Calculated properties

We ran PBEsol on the band of the rock of CH3 bonded to O (6 modes per cell) at the reacting site after the step O-H* + Si(nPr)(OMe)3 → O-Si(OMe)3* + C3H8 on amorphous SiO2 slab bearing 4.1 OH per square nanometer of surface (computational cell 1.5 nm² in area) (remark: such values missed their lab check in r2SCAN+rVV10; one small patch, and a learned potential made the glass; the product may have lower forms) and found that its harmonic freq. (intensity-weighted avg.) is 1161 cm⁻¹.
When the C interstitial adjacent to a substitutional Sn atom in elemental silicon-I (charge -1, Cs symmetry, local vibrational mode: the highest of 4 found about its light atoms) is calculated with r2SCAN (remark: the defect has a further local mode, which wasn't calculated), the harmonic frequency is 1035 cm⁻¹, the vibrational wavenumber in the harmonic approximation using a cell with 64 sites and a single k point is 1055 cm⁻¹ and the ω_harm (¹²C → ¹³C at the defect's C) is 1001 cm⁻¹.